Formula  Symmetry  System  Functional  O–N–Mg bond angle [degrees]
MgO  Fm-3m  N on O's site next to a vacancy of Mg, charge +1, Cs symmetry, atom: the defect's N, with 1 O and 1 Mg as neighbours  r2SCAN meta-GGA  72